First-principles data

* Mn2V3GaS8 (No. 166): MACE-MPA-0 (machine-learned potential) (remark: not the ground state) C44 23.82 GPa, Hill-averaged Poisson ratio 0.326, longitudinal sound velocity v_l (polycrystalline) 5.387 km s⁻¹, shear sound speed (polycrystalline) 2.735 km s⁻¹, Debye temperature Θ_D from the average sound velocity 343.7 K
* Cr3As (No. 223): DFT-r2SCAN volume 11.7 Å3/atom
* TiMn2S6 (P-3m1): DFT-HSE06 highest spin magnetic moment among all atomic sites 3.418 μ_B
* LaYSbP (No. 160): DFT-r2SCAN B_0 69 GPa
* SrIrCo (No. 74): DFT-r2SCAN B_0 102 GPa
* Nb3Si2 (No. 127), biaxial ε_∥ = -1%, (110) plane: DFT (LDA) mean density of states in a window of roughly ±0.2 eV centred on E_F 0.705 states/eV per atom
* LuY5Bi6 (No. 12): PET-OMAD-S (machine-learned potential) lowest q = 0 optical phonon frequency ν_opt (minus sign if imaginary) 27.16 cm⁻¹
* Zn2PbSe4 (No. 82): PBE0 calculated lowest direct band-gap energy E_dir 1.430 eV
* ZnHfO3 (No. 38): SevenNet-0 (machine-learned potential) volume 17.5 Å3/atom
* UZn2Ge2 (No. 139): r2SCAN+SOC mean density of states in a window of roughly ±0.2 eV centred on E_F 0.419 states/eV per atom, highest spin magnetic moment among all atomic sites 2.218 μ_B, maximum magnitude of the site-projected orbital moment 1.303 μ_B
* Ga8As3Sb5 (No. 156), shear strain of +0.75% between the [11-20] and [1-100] directions: SevenNet-0 (machine-learned potential) strain energy per atom 0.086 meV per atom, tangential stress 0.133 GPa
* Y2Ni3SnGe4 (No. 115), cell parameters taken from Y2Ni3AlGe4: vdW-DF-cx calculated band gap 0.00 eV
* La2Pt2Pd4B (No. 139), biaxial ε_∥ = -2%, (001) plane: DFT-r2SCAN mean density of states in a window of roughly ±0.2 eV centred on E_F 0.365 states/eV per atom, strain energy per atom 8.576 meV per atom, ⟨σ_∥⟩ (tension positive) -4.104 GPa
* Hf4Si2GeZn (P-6m2): DFT-PBEsol volume 19.2 Å3/atom
* V2Sn2S7Se (No. 156), cell parameters taken from Nb2Sn2S7Se: optB86b-vdW highest spin magnetic moment among all atomic sites 1.148 μ_B
* CrPt7 (I4/mmm), +3% uniaxial strain along [001]: DFT-PBEsol mean density of states in a window of roughly ±0.2 eV centred on E_F 1.388 states/eV per atom, electron spin polarization in an energy window around E_F 32.40 %, highest spin magnetic moment among all atomic sites 2.449 μ_B, uniaxial stress (tension positive) 6.618 GPa